Computed values

PET-OMAD-S (machine-learned potential) gives ruarsite (RuAsS) (P2_1/c, no. 14) a volume per atom of 15.9 Å3/atom.

r2SCAN meta-GGA predicts that AlCu3 (Pm-3n, no. 223) (on the lattice of Mo3Al) (remark: doubtful) has a density of states N(E) averaged over approximately E_F ± 0.2 eV of 0.287 states/eV per atom.

PET-OMAD-S (machine-learned potential) gives Al3Ba3Si2GeH3 (R3, no. 146) a Voigt–Reuss–Hill shear modulus of 36.52 GPa, a Young's modulus (Voigt–Reuss–Hill average) of 87.50 GPa, a frequency of the highest optical mode at Γ in the computed cell of 1220 cm^-1, a ΔH_mix relative to BaAlGeH (P3m1) and BaAlSiH (P3m1) of -0.054 meV atom⁻¹, a Poisson's ratio from the Hill-averaged bulk and shear moduli of 0.198 and a longitudinal wave velocity of the polycrystalline aggregate of 4.794 km s⁻¹.

PET-OMat-S (machine-learned potential) gives cubic boron arsenide a directionally averaged lattice thermal conductivity κ_L at 300 K of 1049 W m-1 K-1 and an average κ_L at 300 K (isotopically pure) of 1189 W m-1 K-1. Measurements on BAs (F-43m) find a thermal conductivity of 1000 W/(m K) (zincblende, single crystal, grown by CVT with NH4I).

GW (G0W0@PBE) gives Cu2O (Pn-3m) a theoretical energy gap of 1.13 eV. As measured, it has a band gap of 2.2 eV (direct).

DFT (PBEsol) predicts that LiZnPS4 (I-4) has an E_form of -0.68 eV atom⁻¹.

DFT (PBEsol) gives B2NP (P-4m2, no. 115) (+0.5% uniaxial strain along [001]) a C33 of 504.2 GPa, a C44 of 245.7 GPa, an energy difference ΔE with respect to the unstrained lattice of 0.293 meV atom⁻¹, a uniaxial stress σ (positive in tension) of 2.279 GPa, a Poisson's ratio from the Hill-averaged bulk and shear moduli of 0.144 and a longitudinal wave velocity of the polycrystalline aggregate of 12.66 km s⁻¹.

MACE-MPA-0 (machine-learned potential) gives HfSiC2 (R3m, no. 160) (-2% uniaxial strain along [0001]) an energy difference ΔE with respect to the unstrained lattice of 3.956 meV atom⁻¹ and a uniaxial stress σ (positive in tension) of -4.768 GPa.

DFT (PBEsol) predicts that AlIn2N3 (P-3m1, no. 164) (+4.5% shear strain between [0001] and [11-20]) has a theoretical direct band gap of 1.188 eV.

rev-vdW-DF2 gives carbon (R-3m, no. 166) (-2% biaxial strain in the (0001) plane) an out-of-plane strain ε_⊥ for the (0001) orientation of -0.525 %.

DFT (PBE) predicts that diyttrium carbide (R-3m, no. 166) (at 6 GPa) has a density of states N(E) averaged over approximately E_F ± 0.2 eV of 0.906 states/eV per atom and a mean Fermi velocity ⟨v_F⟩ of 2.369 10⁵ m/s.

PET-OMat-S+D3(BJ) (machine-learned potential) predicts that Mg2PI (R-3m) has a lowest zone-center optical phonon frequency (negative if imaginary) of 36.51 cm^-1, a directionally averaged lattice thermal conductivity κ_L at 300 K of 2.581 W m-1 K-1, a lattice contribution to the thermal conductivity normal to the c axis at 300 K of 3.008 W m-1 K-1, a κ_L,c(300 K) of 1.727 W m-1 K-1 and an average κ_L at 300 K (isotopically pure) of 2.610 W m-1 K-1.